{"formula": "gaseous Rh(N2)⁻", "case": "singlet, anion of: (dinitrogen)rhodium", "xc": "ωB97X-D3(BJ)", "zero-point energy correction [eV]": 0.202}
{"formula": "gaseous TiCl3(OiPr)", "case": "name: trichloro(isopropoxo)titanium", "xc": "ωB97X-D3(BJ)", "zero-point energy correction [eV]": 2.817}
{"formula": "gaseous InMe2(StBu)⁺", "case": "doublet, cation of: (tert-butanethiolato)dimethylindium", "xc": "ωB97X-D3(BJ)", "zero-point energy correction [eV]": 5.328}
{"formula": "gaseous Si(OH)2(OMe)2", "case": "name: dihydroxydimethoxysilane", "xc": "ωB97X-D3(BJ)", "zero-point energy correction [eV]": 3.138}
{"formula": "gaseous Re(OH)4", "case": "name: tetrahydroxorhenium", "xc": "ωB97X-D3(BJ)", "zero-point energy correction [eV]": 1.494}
{"formula": "gaseous SiMe3Et", "case": "name: ethyltrimethylsilane", "xc": "ωB97X-D3(BJ)", "zero-point energy correction [eV]": 4.824}
{"formula": "gaseous V(OMe)⁺", "case": "quartet, cation of: methoxovanadium", "xc": "ωB97X-D3(BJ)", "zero-point energy correction [eV]": 1.120, "lowest normal-mode frequency (harmonic) [1/cm]": 62, "highest normal-mode frequency (harmonic) [1/cm]": 3179}
{"formula": "gaseous PbH⁻", "case": "triplet, anion of: lead monohydride", "xc": "ωB97X-D3(BJ)", "zero-point energy correction [eV]": 0.090, "harm. freq. [1/cm]": 1444}